Simulation summary

Compound	Case	Theory	Remark	Result
Si$_{0.5}$Ge$_{0.5}$(100)(2×1) with one Cl per dimer atom	etch step (*Ge)(*GeCl)(*Si)SiCl + Cl2(g) → (*Ge)(*Si)SiCl2 + *GeCl2 (Cl2 breaking the Si-Ge dimer bond), surface unit cell of 1.22 nm²	r2SCAN+rVV10	not checked against measurements; one random arrangement of the alloy	adsorption energy E$_{ads}$ prior to reaction, with negative values for exothermic adsorption -0.21 eV; energy of reaction, separated reactants to product -1.75 eV; product energy relative to the isolated reactants, at the most favourable site found -1.84 eV
near-interface Ge vacancy in SiO$_2$/Si$_{0.75}$Ge$_{0.25}$(001) (Si$_{0.75}$Ge$_{0.25}$ pseudomorphic to Si)	2.1 angstroms inside the Si$_{0.75}$Ge$_{0.25}$ from interface 1, at a site with 1 Ge and 3 Si bonds	DFT (r2SCAN)	one site in one model; a metastable level in HSE06; a lower state of another sort isn't counted; the same calculation in HSE06 missed its lab check	trap energy E$_T$ − E$_V$ for the -1/-2 transition, with respect to the Si$_{0.75}$Ge$_{0.25}$ valence band 0.57 eV
aqueous complexation of [Zn(H$_2$O)$_6$]²⁺ by C$_6$H$_5$O$_7$³⁻ yielding [Zn(C$_6$H$_5$O$_7$)(H$_2$O)$_3$]⁻ plus 3 H$_2$O	ligand, in any protonation state: citrate	r2SCAN-D4/SMD//B3LYP-D4 with no outer waters	the same calculation in ωB97M-V/SMD missed its lab check; the method's mean absolute error on like measurements is 8.8 log units	decadic logarithm of the complexation constant at 25 °C 19.7
tetragonal (P42/nmc) HfO2 with In on 6.25% of the cation sites and compensating vacancies on 1.56% of the O sites	clamped to the polar phase's (111) plane at +2% biaxial strain, in its own lowest orientation, one quasi-random Hf30In2O63 cell	DFT (PBEsol)	not checked against measurements; the tetragonal cell is distorted, and is tetragonal only on average	calculated E$_{gap}$ (counting any defect levels) 3.69 eV